Simulation summary

With r2SCAN+rVV10, we obtain for the reaction H2S → SH* + H* (dissociative adsorption) on bare α-quartz SiO2(0001), closed by siloxane bridges (1.44 nm² cell) (remark: the saddle covers only part of the step; the saddle may be that of another motion) an outward dipole moment of the cell at the transition state relative to the unreacted surface of -0.02 e Å.